Calculated properties

B5PAs3Sb (R3m), -1% biaxial strain in the (0001) plane
functional: r²SCAN+D3(BJ)
harmonic mean of the directional hole effective masses: 0.284 m0

C10H12As2O4 (P-1)
functional: r²SCAN+D4
remark: doubtful
harmonic mean of the directional hole effective masses: 3.728 m0

FeN3O3Br (P63mc)
functional: EV93
remark: doubtful
harmonic mean of the directional hole effective masses: 5.112 m0

Cu2MgCl4 (Aem2), at 1.5 GPa
functional: GFN1-xTB (tight binding)
remark: doubtful
harmonic mean of the directional hole effective masses: 5.254 m0

ScNaS2O8 (C2/m)
functional: r2SCAN
remark: doubtful
harmonic mean of the directional hole effective masses: 3.301 m0

Na2ZnSiS4 (I-4), at 2 GPa
functional: TASK
harmonic mean of the directional hole effective masses: 0.855 m0

RbMgSb (P4/nmm)
functional: PBEsol
harmonic mean of the directional hole effective masses: 0.478 m0
shear modulus (VRH average): 13.92 GPa
Hill Young's modulus E_H: 34.59 GPa
elastic stiffness c11: 52.37 GPa
elastic stiffness c12: 7.73 GPa

pyrite-type GeN2, -3% uniaxial strain along [111], other dimensions held
functional: r2SCAN
remark: doubtful
harmonic mean of the directional hole effective masses: 0.492 m0

ordered In0.75Ga0.125Al0.125N (P3m1), +2.4% biaxial strain in the (0001) plane, other dimensions held
functional: r2SCAN
harmonic mean of the directional hole effective masses: 0.187 m0
total energy per atom referenced to zero strain: 17.18 meV/atom
mean in-plane stress σ_∥ (positive = tensile): 7.887 GPa

C18H10Cl2O2S2 (P-1), -3.6% uniaxial strain along [100], other dimensions held
functional: r²SCAN+D3(BJ)
remark: doubtful
harmonic mean of the directional hole effective masses: 7.127 m0

ZrPd2O6 (P-31m)
functional: LDA
harmonic mean of the directional hole effective masses: 1.323 m0
shear modulus (VRH average): 90.59 GPa
Hill Young's modulus E_H: 240.2 GPa
elastic stiffness c11: 372.0 GPa
elastic stiffness c12: 195.7 GPa

ordered TaPdAl0.5In0.5 (P-4m2)
functional: PBEsol
remark: doubtful: the gap is so narrow that the bands may be inverted
harmonic mean of the directional hole effective masses: 0.141 m0

C14H14Cl2N2OZn (P-1), at 2 GPa
functional: r²SCAN+D3(BJ)
remark: doubtful
harmonic mean of the directional hole effective masses: 1.781 m0

C16H48Ge4Ga2P2 (P-1)
functional: r²SCAN+rVV10
remark: doubtful
harmonic mean of the directional hole effective masses: 3.595 m0

Ge4SSe3 (Pm)
functional: r²SCAN+rVV10
harmonic mean of the directional hole effective masses: 1.178 m0

Na4GaCl5 (C2/m), +2% biaxial strain in the (001) plane
functional: r2SCAN
harmonic mean of the directional hole effective masses: 2.397 m0
total energy per atom referenced to zero strain: 2.300 meV/atom
mean in-plane stress σ_∥ (positive = tensile): 0.917 GPa